Calculated properties

* amorphous Ga-Zn-O with Ga:Zn = 5:1, Ga atom (bonded to 4 O; to 5 O without the defect; 2.47 Å from the defect) at interstitial H (charge +1; as a hydroxyl; nearest metals Ga at 2.3 Å, Ga at 2.4 Å, Ga at 2.5 Å, Ga at 2.6 Å and Ga at 3.4 Å): r2SCAN (remark: such values missed their lab check; a learned potential made the glass; includes a lasting rearrangement of the glass) quadrupole coupling C_Q of ⁷¹Ga -16.7 MHz, field-gradient asymmetry η 0.85
* La,Sc-codoped t-ZrO2 (P42/nmc) with 6.25% La and 6.25% Sc on the cation sublattice and 3.12% of O sites vacant for charge compensation, 0 GPa, Zr28La2Sc2O62 quasirandom supercell, single configuration: r2SCAN (remark: not checked against measurements; the tetragonal cell is distorted, and is tetragonal only on average; the cell is held, and may deform if free) mean optical permittivity 4.99
* the reaction Ir(acac)2* → Ir(CH3C(O)CHC(CH2)O)(acac)* + H* on Ir(100), acac: acetylacetonate: harmonic transition-state theory on r2SCAN+rVV10//rev-vdW-DF2 (remark: the same calculation in rev-vdW-DF2 missed its lab check on barriers; the barrier may be far too high, as the path may not begin at the reactant's lowest pose) log10 of the forward rate constant in s⁻¹ (200 °C) 3.2, log10 of the forward rate constant in s⁻¹ (300 °C) 4.7, log10 of the forward rate constant in s⁻¹ (400 °C) 5.7, log10 of the backward rate constant in s⁻¹ (300 °C, per site at unit coverages) -3.6
* surface-hydroxylated α-Al2O3(0001) with bridge-bonded OH at an areal density of 15.3 nm⁻², band of the symmetric C-H stretch of CH2 bonded to C and Zn (one mode per cell) at the reacting site after the step O-SiMe3* + ZnEt2 → O-ZnEt* + SiMe3Et (earlier: SiMe3(NMe2) binds at O-H and loses NMe2 as HNMe2), 1.4 nm² per periodic cell: r2SCAN+rVV10 (remark: the product may have lower forms) mean length of the stretching bonds 1.096 Å, Cartesian force constant between the bond's two atoms (along the bond) 29.2 eV/Å²
* amorphous In-Ga-O with In:Ga = 1:1, In atom (with a share of the trapped electrons; neighbours O at 2.12, 2.14, 2.16, 2.18 and 2.20 Å; nearest metal Ga at 3.04 Å; 2.37 Å from the defect) at an O vacancy (charge 0; the missing O was bonded to 3 In and 1 Ga; nearest metals In at 1.7 Å, In at 2.0 Å, In at 2.4 Å, Ga at 2.4 Å and Ga at 3.4 Å): r2SCAN (remark: not checked against measurements; a learned potential made the glass; with the core hole its sign may differ) initial-state In 1s binding-energy shift (relative to its element's mean in the defect-free film) 0.15 eV, initial-state In 1s binding-energy shift (relative to the same atom without the defect) 0.23 eV
* the reaction Al(EtCp)(CH3)2* → Al(CH3)2* + (EtCp)* on Al-terminated Ni2Al3(10-11): r2SCAN+rVV10//rev-vdW-DF2 (remark: the same calculation in rev-vdW-DF2 missed its lab check) energy of the transition state relative to the gas-phase reactant -2.09 eV
* Ir at the Cu(111)/β-Si3N4(0001) coincidence interface, solute at its lowest-energy site, one per 0.50 nm², with Si3N4 strained -0.3% and -0.3% to fit a 9:1 surface-cell match at 0° rotation: r2SCAN (remark: an idealized interface, with no sites tried inside the Si3N4) shortest Ir-N distance from the solute 2.09 Å, shortest Ir-Si distance from the solute 2.36 Å, shortest Ir-Cu distance from the solute 2.48 Å, Bader charge of the Ir solute -0.73 e, Hirshfeld magnetic moment of the Ir solute 0.00 μB, Voronoi volume of the Ir solute 12.6 Å³
* homogeneous gas reaction in which VCl4 and Al(C2H5)3 swap ligands to yield V(C2H5)Cl3 and Al(C2H5)2Cl: CCSD(T)//ωB97X-D3(BJ) (remark: not checked against measurements) reaction enthalpy at 298 K -73.7 kJ/mol